{"formula": "product complex of the gas-phase ligand exchange Ru(acac)2(CO)2 + Al(CH3)3 → Ru(acac)(CH3)(CO)2 + Al(acac)(CH3)2", "case": "singlet; acac: acetylacetonate", "xc": "PBE0-D3(BJ)//ωB97X-D3(BJ)", "remark": "not checked against measurements", "ΔH_298 with respect to the isolated reactants [kJ mol⁻¹]": -163.4}
{"formula": "the gas-phase protolysis MoO2I2 + H2O2 → MoO2(OOH)I + HI", "xc": "transition-state theory with Eckart tunneling on CCSD(T)//ωB97X-D3(BJ)", "remark": "the same calculation in ωB97M-V missed its lab check on rates; its basis overbinds saddles with such heavy atoms, so the barrier is probably too low", "log10 k at 100 °C (high-pressure limit, k in cm³ molecule⁻¹ s⁻¹)": -21.2, "log10 k at 200 °C (high-pressure limit, k in cm³ molecule⁻¹ s⁻¹)": -19.9, "log10 k at 300 °C (high-pressure limit, k in cm³ molecule⁻¹ s⁻¹)": -19.0, "log10 k at 400 °C (high-pressure limit, k in cm³ molecule⁻¹ s⁻¹)": -18.3}
{"formula": "gas-phase protolysis NbCp(CO)4 + N2H4 → Nb(NH2NH)(CO)4 + CpH", "xc": "PBE0-D3(BJ)//ωB97X-D3(BJ)", "remark": "the same calculation in ωB97M-V missed its lab check on transition metals' reaction enthalpies", "298 K reaction enthalpy [kJ mol⁻¹]": 137.3}
{"formula": "BF3 adsorbed on an amorphous HfO2 surface carrying 6.7 F per nm²", "case": "0.84 intact molecules per nm²", "xc": "RPBE-D3//r2SCAN+rVV10", "remark": "not checked against measurements; one small patch, and a learned potential made the glass; the surface is metastable, as it has a lower form", "adsorption energy, negative when adsorption is favourable [eV]": -0.88}
{"formula": "gaseous MnCp(CO)(N2)⁺", "case": "sextet, cation of: carbonyl(cyclopentadienyl)(dinitrogen)manganese", "xc": "ωB97X-D3(BJ)", "remark": "a ground state's spin is unsure", "smallest manganese–carbon internuclear separation (central atom to ligand) [Å]": 2.261, "maximum Mn–C distance (central atom to ligand) [Å]": 2.297, "central atom–ligand distance d(Mn–N) [Å]": 2.421, "C–Mn–Cp(centroid) [°]": 147, "C–Mn–N valence angle [°]": 90, "∠(Cp_cent–Mn–N) [°]": 123}
{"formula": "Ni(C2H4)Cl adsorbed on Ni(111)", "xc": "r2SCAN+rVV10//rev-vdW-DF2", "remark": "the same calculation in rev-vdW-DF2 missed its lab check", "formation energy w.r.t. Ni(s) + CH4(g) + HCl(g) + H2(g) [eV]": 0.60}
{"formula": "OH-terminated α-cristobalite SiO2(101) with 4.9 single Si-OH groups per nm²", "case": "band of the antisymmetric Si-O stretch of O bonded to two Si (one mode per cell) at the reacting site after the step O-SiMe3* + SiH2Cl2 → O-SiH2Cl* + SiMe3Cl (earlier: SiMe3(NMe2) binds at O-H and loses NMe2 as HNMe2), computational cell 1.6 nm² in area", "xc": "rev-vdW-DF2", "remark": "the product may have lower forms", "average length of the bonds undergoing the stretching vibration [Å]": 1.626}
{"formula": "clean Ru(0001)", "case": "one impact of a neutral 5 eV Cl atom, normal incidence, impact line 0.77 Å from a top Ru atom and 1.30 Å from another Ru atom 2.0 Å below the top, slab at 0 K, at peak force on the projectile", "xc": "r2SCAN molecular dynamics", "remark": "the total energy wasn't well conserved; one trajectory, not a mean", "projectile kinetic energy Ek [eV]": 2.26}
{"formula": "titanium interstitial in amorphous HfAl2O5", "case": "charge state +1, EF at midgap, averaged over the lowest-energy site of each cell", "xc": "r2SCAN", "remark": "not checked against measurements; a learned potential made the glass; charge or spin leaves the guest in some cells; the glass settled further in some cells", "heat of solution relative to bulk Ti [eV]": 0.32, "solution energy relative to a free Ti atom [eV]": -4.32}
{"formula": "the reaction Mo(C6H6)2* → Mo(cyclo[CCHCHCHCHCH])(C6H6)* + H* on Mo(321) precovered with 10.8 H per nm²", "case": "1.67 nm² cell", "xc": "rev-vdW-DF2", "remark": "this method missed its lab check on clean surfaces' barriers; the clean surface was searched harder than the layer; it binds differently on the clean surface", "change in transition-state energy from the clean surface, with both energies relative to the gas [eV]": 2.17}
{"formula": "PF3/Rh(100)", "xc": "rev-vdW-DF2", "zero-point energy change on adsorption (ΔZPE) [eV]": 0.05, "Bader charge on the adsorbate (net) [e]": 0.04, "work-function difference between the surface with and without the adsorbate, one adsorbate per 1.16 nm² [eV]": 0.14, "upper end of the adsorbate's harmonic vibrational spectrum [1/cm]": 813}
{"formula": "Mn in place of Sc at the Al3Sc(111) / TaN(0001) (WC-type, Ta-terminated) coincidence interface", "case": "0.87 nm² of interface per solute atom, surface cell ratio 1:4, relative rotation 0°, residual TaN strain -1.6% / -1.6%", "xc": "PBEsol", "remark": "not checked against measurements; an idealized interface, with no sites tried inside the TaN", "E_seg at the most stable segregation site, relative to a substitutional site in bulk Al3Sc (negative if bound) [eV]": -0.63}
{"formula": "a single Sb adatom on Si(111), with one H on each top Si atom", "xc": "HSE06+D3(BJ)//r2SCAN+rVV10", "remark": "not checked against measurements; it has partly or wholly broken a bond of the surface", "adsorption energy referenced to the isolated gas-phase atom (negative if bound) [eV]": -1.655}
{"formula": "a-Ga-Zn-O (cation ratio Ga:Zn = 2:1)", "case": "O atom (bonded to 2 Ga and 1 Zn at 1.82 to 2.12 Å), quenched structure 5, no defects", "xc": "r2SCAN", "remark": "such values missed their lab check; a learned potential made the glass; the sign means little, as η is near 1", "C_Q(¹⁷O) [MHz]": 4.71, "ηQ": 0.98}
{"formula": "homogeneous gas reaction SiH(CH3)3 + SiCl2 → CH3SiH(CH3)SiCl2CH3 (bond insertion)", "xc": "PW6B95-D3(BJ)//ωB97X-D3(BJ)", "298 K reaction enthalpy [kJ mol⁻¹]": -151.8}
{"formula": "Mg-substituted Pbca Hf0.5Zr0.5O2 (antipolar orthorhombic), Mg/(all cations) = 6.25%, compensating O vacancy site fraction = 3.12%", "case": "on a (001) polar-phase template at -2% epitaxial strain, in its own energetically favored orientation, one Hf15Zr15Mg2O62 quasirandom configuration", "xc": "r2SCAN+rVV10", "Q_Bader(Mg), mean [e]": 1.77, "Q_Bader(Hf), mean [e]": 2.72, "Q_Bader(Zr), mean [e]": 2.68, "Q_Bader(O), mean [e]": -1.36}